DFT results

HSE06-D3(BJ)//r2SCAN+rVV10 run on amorphous SiO2 with 4.1 OH per nm², etch step (*O)SiF3 + CHF3(g) → *OCHF2 + SiF4(g) (CHF3 breaking the last Si-O back bond; once the site has reacted with 2 HF), at the Si that starts bonded to F at 1.56, F at 1.57, F at 1.57 and O at 1.60 Å, whose 1.60 Å bond breaks, 1.45 nm² cell (remark: one patch of a glass that a learned potential made; one site of one small amorphous model; the saddle may be that of another motion; the surface is metastable, as it has a lower form) finished: calculated HOMO–LUMO gap of the thin slab at the transition state, including surface states = 3.98 eV
HSE06-D3(BJ)//r2SCAN+rVV10 run on amorphous Si2N2O with 1.7 × 10¹⁴ NH2/cm², 3.4 × 10¹⁴ OH/cm² and 3.4 × 10¹⁴ NH/cm², etch step (*NH)2(*O)SiF + HF(g) + HF(g) → (*NH)2SiF2 + *OH + HF(g) (HF breaking the Si-O back bond, with a second HF as the proton's relay), Si site with initial bond lengths Si–F 1.59 Å, Si–O 1.64 Å, Si–N 1.69 and 1.71 Å, 1.64 Å bond cleaved, 1.18 nm² cell (remark: one patch of a glass that a learned potential made; one site of one small amorphous model; the surface is metastable, as it has a lower form) finished: calculated HOMO–LUMO gap of the thin slab before the step, including surface states = 5.19 eV, E_HOMO (slab, before reaction, vs. vacuum) = -6.20 eV, energy of the lowest unoccupied state of the initial slab, referenced to vacuum = -1.02 eV
r2SCAN+rVV10 run on (10-10) face of AlN with one F adsorbed on each topmost Al site and one H on each topmost N site, etch step *Al + *NH + HF(g) + H2O(g) → *Al-F + *NH-H + H2O(g) (HF splitting its H-F bond over Al and NH, with H2O as the proton's relay), in-plane cell area of 0.93 nm² finished: calculated HOMO–LUMO gap of the thin slab before the step, including surface states = 5.27 eV
r2SCAN+rVV10 run on Si(110) slab with the remaining surface sites capped by H atoms, reaction SnH3* + H* → SnH2* + H2(g) (elimination from an adsorbed fragment; the group's H leaves with the other site's H) at two bonded surface atoms (Si-SnH3 and Si-H), simulation cell of area 1.25 nm² (remark: its k-points omit Γ, so the gap may be too wide; the path's product lies well above the lowest) finished: calculated gap between the highest occupied and lowest unoccupied levels of the reacted thin slab (surface states included, any gaseous product removed) = 0.85 eV
HSE06-D3(BJ)//r2SCAN+rVV10 run on (110)-oriented germanium in which every top surface atom carries one H atom, etch step (*Ge)(*GeH)Ge(OH)2 + H2O(g) + H2O(g) → (*Ge)Ge(OH)3 + *GeH2 + H2O(g) (H2O breaking the Ge-Ge chain bond, with a second H2O as the proton's relay; once the site has reacted with 1 H2O), in-plane cell area of 1.36 nm² (remark: its k-points omit Γ, so the gap may be too wide) finished: calculated HOMO–LUMO gap of the thin slab before the step, including surface states = 2.38 eV, E_HOMO (slab, before reaction, vs. vacuum) = -5.19 eV, energy of the lowest unoccupied state of the initial slab, referenced to vacuum = -2.80 eV, calculated electronic band gap of the thin slab model at the end of the step, including surface states, with any evolved gas removed = 1.94 eV, vacuum-referenced energy of the slab's highest occupied state after reaction and desorption of any volatile product = -5.21 eV, E_LUMO − E_vac of the slab (after the step, any gaseous product desorbed) = -3.27 eV
HSE06-D3(BJ)//r2SCAN+rVV10 run on β-Si3N4(0001) with 6.0 NH2 and 6.0 NH per nm², etch step (*N)SiF3 + COF2(g) → *N(COF) + SiF4(g) (COF2 breaking the last Si-N back bond; once the site has reacted with 2 HF; the site also has a dative bond), 1.50 nm² cell (remark: the reference surface relaxed to a lower form) finished: calculated HOMO–LUMO gap of the thin slab before the step, including surface states = 4.73 eV, E_HOMO (slab, before reaction, vs. vacuum) = -5.71 eV, energy of the lowest unoccupied state of the initial slab, referenced to vacuum = -0.98 eV